First-principles data

Sn3Ge2 in No. 44 | DFT (r2SCAN) | average volume per atom: 30.0 Å3/atom